First-principles data

ordered Sn0.25Si0.75 (P3, #143), constrained to the GeSi3 lattice / PBE / mean nearest-neighbour distance: 2.344 Å / average of the 4 shortest interatomic distances from the Sn site: 2.547 Å
NbLaSi2 (Pmn21, #31) / PBE / density ρ: 6.017 g/cc / mean nearest-neighbour distance: 2.639 Å / a-axis lattice constant: 3.823 Å / lattice parameter b: 7.697 Å / unit-cell parameter c: 5.402 Å / average of the 7 shortest interatomic distances from the La site: 3.114 Å
Mg2Cd2S3Se (Cmmm), +2% biaxial strain in the (010) plane / HSE03 / computed bandgap: 0.74 eV
K2NiF4-type ZrSr2O4, ε_[110] = +0.5%, uniaxial / r²SCAN / computed bandgap: 3.73 eV
AlFe3Si (Pm-3m, #221) / r²SCAN (remark: doubtful: it includes the strain energy of another functional's geometry) / ΔEf: 0.60 eV atom⁻¹
FePbCO2 (P4/mmm, #123) / vdW-DF-C09 / average volume per atom: 11.6 A^3/atom
Si2GeO6 (C2, #5), ε_[010] = +1%, uniaxial / SevenNet-0 (machine-learned potential) / average volume per atom: 13.8 A^3/atom
A15 GaV3, 16 GPa / PBE / total DOS at the Fermi energy: 2.010 states/eV per atom
MoAs (I41md, #109) / PW91 / density of states N(E) averaged over approximately EF ± 0.2 eV: 0.711 states/eV per atom / Fermi velocity averaged over the Fermi surface: 3.415 10⁵ m/s
SnInAg5Sb (Pmm2, #25) / PBEsol / density of states N(E) averaged over approximately EF ± 0.2 eV: 0.308 states/eV per atom
Mg3CdZn2O6 (P3m1), +2% biaxial strain in the (0001) plane / HSE06@PBE / computed Eg (direct): 2.175 eV
PtVSSe3 (P3m1, #156) / r²SCAN+D3(BJ)-ATM / net spin moment: 0.21 μB/atom
NiCo3Si8 (I4/mmm, #139), biaxial ε∥ = +1.5%, (001) plane / PBE / computed bandgap: 0.00 eV
ordered Hf0.5Zr0.5GeO4 (I-4, #82), ε_[001] = -4.5%, uniaxial / PBEsol / a-axis lattice constant: 4.916 Å / unit-cell parameter c: 10.03 Å / density ρ: 7.437 g/cc / mean nearest-neighbour distance: 1.840 Å / shortest Zr–X distance (X in the first shell): 2.157 Å / maximum distance from Zr to its first-shell neighbors: 2.191 Å
PtNiSi2 (Pmn21), +4.5% biaxial strain in the (010) plane / MACE-MPA-0 (machine-learned potential) / average volume per atom: 14.5 A^3/atom
corundum-type Ti2O3 (R-3c) / GFN1-xTB (tight binding) / density of states N(E) averaged over approximately EF ± 0.2 eV: 1.799 states/eV per atom
MgCdPb2O4 (P4mm) / HSE06@PBE / computed Eg (direct): 2.341 eV
Zr2LaKO6 (I-42m, #121), biaxial ε∥ = -1.2%, (001) plane / LAK / hole effective mass (harmonic mean over directions): 1.378 m0
Y2PdInGe4 (P4/mmm) / PET-OMAD-S (machine-learned potential) / elastic constant C44: 19.35 GPa
SiGe5 (P21, #4) / PBEsol / me*: 0.11 m0
tetragonal perovskite TiBaO3, biaxial ε∥ = +1.6%, (100) plane / r²SCAN+D3(BJ) / strain energy: 4.618 meV per atom / mean in-plane stress (negative in compression): 3.454 GPa
In5P2As3 (Imm2) / LDA (remark: doubtful: it includes the strain energy of another functional's geometry) / ΔEf: -0.19 eV atom⁻¹
Ti2Si3C5 (R3m, #160), biaxial ε∥ = +1.2%, (0001) plane / r²SCAN (remark: doubtful) / me*: 0.76 m0
LaSbSc2O6 (R32), at 16 GPa / PET-MAD-S 1.6 (machine-learned potential) / average volume per atom: 11.9 A^3/atom